LDA predicts that a 2D form of SnGeS<sub>2</sub>Se<sub>2</sub> (space group Cm, no. 8) (thickness 1 layer) (remark: doubtful) has a mean electron mass of 0.37 m_e.

EV93 gives BaSrCu<sub>2</sub>O<sub>8</sub> (space group P1, no. 1) a mean electron mass of 2.51 m_e.

rVV10 predicts that AlGa<sub>3</sub>Te<sub>10</sub> (space group P1, no. 1) (remark: doubtful: it relaxed to a cell whose proportions differ from the given one's by over 8%) has a mean electron mass of 0.44 m_e.

SG4 predicts that Y<sub>3</sub>BiO<sub>4</sub>Se<sub>2</sub> (space group Amm2, no. 38) has a mean electron mass of 0.89 m_e.

rVV10 predicts that a sheet of BiSeBr (space group P3m1) (2 layers) has a mean electron mass of 0.29 m_e.

OFR2 gives YBi<sub>2</sub>ScO<sub>6</sub> (space group P1, no. 1) (remark: doubtful) a mean electron mass of 1.14 m_e.

rVV10 predicts that a sheet of WMoS3Se (space group Pmn21) (3 layers) (remark: doubtful) has a mean electron mass of 0.45 m_e.

r2SCAN gives Cs3GaF6 (space group R-3) a mean electron mass of 0.44 m_e.

PBEsol+D3 gives Ba<sub>5</sub>Bi<sub>2</sub>O<sub>2</sub> (space group C2/m, no. 12) (remark: doubtful) a mean electron mass of 0.17 m_e.

PBEsol predicts that Ta2Ir2AlSb (space group I-42d) (remark: doubtful) has a mean electron mass of 0.27 m_e.

r2SCAN+rVV10 predicts that TlHfSe2Cl (space group P21/m) (remark: doubtful) has a mean electron mass of 0.72 m_e.

r2SCAN+D3(BJ) predicts that HfSnS<sub>4</sub> (space group Pmc2<sub>1</sub>, no. 26) has a mean electron mass of 0.50 m_e.

r2SCAN+D3(BJ) gives AcFBrI (space group R3m, no. 160) a mean electron mass of 0.70 m_e.

AK13 predicts that Mg<sub>2</sub>CdHf<sub>3</sub>N<sub>6</sub> (space group P31m, no. 157) (remark: doubtful) has a mean electron mass of 1.05 m_e.

r2SCAN-L predicts that CsRbInBiI6 (space group F-43m) has a mean electron mass of 0.12 m_e.

PBEsol+D3(BJ) predicts that AgAsO<sub>3</sub> (space group C2/m, no. 12) (remark: doubtful: the gap is so narrow that the bands may be inverted) has a mean electron mass of 0.22 m_e.